An In atom (neighbours O at 2.11, 2.13, 2.13, 2.16 and 2.21 Å; nearest metal Zn at 3.02 Å; 6.9 Å from the defect) at an O vacancy holding one H (charge 0; as H on metal; the missing O was bonded to 2 Ga and 1 Zn; nearest metals Ga at 1.8 Å, Ga at 1.8 Å, In at 3.0 Å, Zn at 3.1 Å and Zn at 4.0 Å) in low-density amorphous InGaZnO4 (5.24 g/cm³) was studied in HSE06 on r2SCAN geometries (remark: not checked against measurements; a learned potential made the glass; this method's Ga and In couplings were 30 to 70% too small in two measured radicals; the isotropic part lacks core polarization; this form is never the stable one in HSE06), where its ¹¹⁵In isotropic hyperfine coupling constant equals 32.7 MHz, its ¹¹⁵In hyperfine coupling tensor principal component (smallest in magnitude) equals 32.0 MHz, its principal ¹¹⁵In hyperfine coupling constant of intermediate magnitude equals 32.1 MHz and its ¹¹⁵In A-tensor principal value (largest by absolute value) equals 34.1 MHz.

Within DFT (r2SCAN), an In atom (neighbours O at 2.15, 2.15, 2.16, 2.27 and 2.32 Å; nearest metal Ga at 3.07 Å; 2.19 Å from the defect) with the most spin in its sphere at an O vacancy with one H 2.0 Å away (charge 0; as H on metal; the missing O was bonded to 2 In and 2 Zn; the metals nearest to the vacant site are In at 2.1 Å, In at 2.2 Å, Zn at 2.2 Å, Zn at 2.4 Å and Zn at 3.4 Å) in amorphous indium gallium zinc oxide with an atomic ratio of In:Ga:Zn = 2:1:1 (remark: not checked against measurements; a learned potential made the glass; it may ionize in a larger cell; this method's Ga and In couplings were 30 to 70% too small in two measured radicals; the isotropic part lacks core polarization; this form is never the stable one in HSE06) is found to have a ¹¹⁵In isotropic hyperfine coupling constant of 2207 MHz, a ¹¹⁵In hyperfine coupling tensor principal component (smallest in magnitude) of 2163 MHz, a principal ¹¹⁵In hyperfine coupling constant of intermediate magnitude of 2164 MHz and a ¹¹⁵In A-tensor principal value (largest by absolute value) of 2292 MHz.

Within HSE06 on r2SCAN geometries, an In atom (neighbours O at 2.06, 2.08, 2.11 and 2.26 Å; nearest metal In at 2.97 Å; 1.98 Å from the defect) at an O vacancy holding one H (charge 0; as H on metal; the missing O was bonded to 2 In and 2 Zn; nearest metals Zn at 1.9 Å, In at 2.0 Å, In at 2.0 Å, Zn at 2.3 Å and Zn at 3.1 Å) in amorphous In-Ga-Zn oxide (In:Ga:Zn = 5:1:6) (remark: not checked against measurements; a learned potential made the glass; it may ionize in a larger cell; this method's Ga and In couplings were 30 to 70% too small in two measured radicals; the isotropic part lacks core polarization; this form is never the stable one in HSE06) is found to have a ¹¹⁵In isotropic hyperfine coupling constant of 298 MHz, a ¹¹⁵In hyperfine coupling tensor principal component (smallest in magnitude) of 281 MHz, a principal ¹¹⁵In hyperfine coupling constant of intermediate magnitude of 283 MHz and a ¹¹⁵In A-tensor principal value (largest by absolute value) of 331 MHz.

Within DFT (r2SCAN), an In atom (neighbours O at 2.04, 2.09, 2.14, 2.23 and 2.26 Å; nearest metal Zn at 3.03 Å; 3.67 Å from the defect) at an O vacancy with one H 2.4 Å away (charge 0; as H on metal; the missing O was bonded to 2 In and 1 Zn; the metals nearest to the vacant site are In at 1.8 Å, Zn at 1.8 Å, In at 2.4 Å, In at 3.1 Å and Zn at 3.7 Å) in In-Zn-O in the amorphous phase (In:Zn at. ratio 1:2) (remark: not checked against measurements; a learned potential made the glass; this method's Ga and In couplings were 30 to 70% too small in two measured radicals; the isotropic part lacks core polarization; this form is never the stable one in HSE06) is found to have a ¹¹⁵In isotropic hyperfine coupling constant of 29.6 MHz, a ¹¹⁵In hyperfine coupling tensor principal component (smallest in magnitude) of 27.9 MHz, a principal ¹¹⁵In hyperfine coupling constant of intermediate magnitude of 28.6 MHz and a ¹¹⁵In A-tensor principal value (largest by absolute value) of 32.2 MHz.